Crystal; Symmetry; System; experiment; Method; Remark; Result
PbSnS3; Pnma; (010) surface, 7.8 Å film; bulk PbSnS3 (orthorhombic, Pnma): band gap 1.05 eV; LDA; -; calculated electronic band gap 2.01 eV
Ca-Ag-Al compound Ca5Ag2Al; Fmmm, #69; -; -; HSE06; -; N(E) within ~0.4 eV of E_F 0.528 states/eV per atom
YGeS; I4/mmm, #139; -; -; PBEsol; -; bulk modulus 87 GPa
MgTi2CuZn2CdSi2; Amm2, #38; -; -; r2SCAN; -; "calculated density 5.706 g/cm3; average nearest-neighbour interatomic distance 2.495 Å; unit cell dimension a 3.890 Å; unit cell dimension b 11.25 Å; c lattice constant 6.423 Å; average distance from Mg to its 15 nearest neighbors 3.016 Å"
ordered ScPtGa1.5Al0.5; Cm, #8; (010) slab, film 6.3 angstroms in thickness; -; r2SCAN; -; specific surface energy 1.70 J/m2
Ta-Ni compound TaNi3; Pm-3n, #223; Ta-site Ti, on 1 of 8 sublattice sites; -; PBEsol; -; N(E) within ~0.4 eV of E_F 0.896 states/eV per atom
Sc2SbO2; I4/mmm, #139; Sb-site Bi, on 1 of 5 sublattice sites; -; LDA; -; N(E) within ~0.4 eV of E_F 0.132 states/eV per atom
delafossite CuInO2; R-3m; Nb substituting for In, 1 in 7; -; r²SCANh; doubtful: the moment doesn't fit the electron count, so bands are partly filled on this k-mesh; "calculated max. energy gap near E_F 1.004 eV; calculated gap between the highest occupied and lowest unoccupied levels 0.000 eV; total spin magnetic moment of the cell 1.5 Bohr magnetons; highest spin magnetic moment among all atomic sites 0.886 Bohr magnetons"
niobium gold carbide Nb2AuC; R-3m, #166; Au-site Cu, on 1 of 7 sublattice sites; -; r2SCAN; -; "unit cell dimension a 3.156 Å; c lattice constant 20.74 Å; mean distance between the dopant and its 12 nearest neighbours 2.979 Å; atomic volume change ΔΩ/Ω_0 -0.830 %"
ordered Mg0.75Zn0.25O; P4/nmm, #129; (100) slab, film 7.5 angstroms in thickness; -; HISS; -; calculated electronic band gap 3.21 eV
Ba2LaTaO6; C2/m; Mn substituting for Ta, 1 in 4; -; TASK; -; "total spin magnetic moment of the cell 2 Bohr magnetons; highest spin magnetic moment among all atomic sites 2.934 Bohr magnetons"
Sr-Zn-Ga compound Sr2Zn3Ga5; P-4m2, #115; neutral vacant Zn site (5-fold site), vs. pure elements, 30 atoms/cell; -; PET-MAD-S 1.6 (machine-learned potential); -; formation enthalpy 1.16 eV
Nb-W-Mo compound NbWMo3; I4mm, #107; (100) slab, film 11.1 angstroms in thickness; -; r2SCAN; -; work function φ 3.91 eV
titanium indium gallium nitride Ti9InGa2N3; P-3m1, #164; -; -; SevenNet-0 (machine-learned potential); -; bulk modulus 148 GPa
ThCr2Si2-type GdIr2Si2; -; -; -; r2SCAN; not the ground state; "N(E) within ~0.4 eV of E_F 0.305 states/eV per atom; spin polarization P close to the Fermi level 3.95 %; highest spin magnetic moment among all atomic sites 7.107 Bohr magnetons"
Mg-Ag-Sn compound MgAg2Sn; P4/mmm, #123; neutral C interstitial, simulation box of 32 atoms; -; TM; -; N(E) within ~0.4 eV of E_F 0.318 states/eV per atom